DFT results

## wurtzite AlN (P6_3mc, #186), (Hf_Al + V_N) complex, charge 0, spin 1, about Cs symmetry, nucleus: Al with 3 N at 1.89 to 1.92 Å, 2.84 Å from the atom with the most spin
PBEsol on HSE06 geometries results
remark: the isotropic part lacks core polarization
isotropic hyperfine parameter a for ²⁷Al: 81.2 MHz
²⁷Al anisotropic hyperfine constant b (A∥ = a + 2b): 7.51 MHz

## alpha-Al2O3 (R-3c), interstitial Rh, charge +1, spin 1, about S6 symmetry, nucleus: Al with 6 O at 1.85 to 1.97 Å, 6.61 Å from the atom with the most spin, mean of 6 alike
PBEsol on HSE06 geometries results
remark: the isotropic part lacks core polarization
isotropic hyperfine parameter a for ²⁷Al: 0.76 MHz
²⁷Al anisotropic hyperfine constant b (A∥ = a + 2b): 0.11 MHz